Calculated properties

compound & symmetry & functional & E_form [eV/atom] \\
\hline
tetragonal Cu2HgSnS4 & I-42m & r2SCAN meta-GGA & -0.4 \\